Computed values

Within r2SCAN + transition-state theory with r2SCAN vibrations, Al2 Sc1 (space group Fd-3m) (0.2 at% Sc above stoichiometry) (remark: this method missed its lab check on diffusion in compounds; a lower path may exist) is found to have an Arrhenius activation energy of the Sc net-transport diffusion coefficient (not the tracer one) at 300 °C of 1.73 eV, a log₁₀ of the Sc diffusivity for net mass transport (not the tracer diffusivity) in cm²/s at 100 °C of -28.0, a log₁₀ of the Sc diffusivity for net mass transport (not the tracer diffusivity) in cm²/s at 300 °C of -19.8, a log₁₀ of the Sc diffusivity for net mass transport (not the tracer diffusivity) in cm²/s at 400 °C of -17.5, an Arrhenius prefactor of the net-transport (non-tracer) diffusivity of Sc of 3e-05 cm²/s and an activation volume ΔV* of the net-transport diffusion coefficient of Sc (not the tracer coefficient) of 0.58 atomic volumes.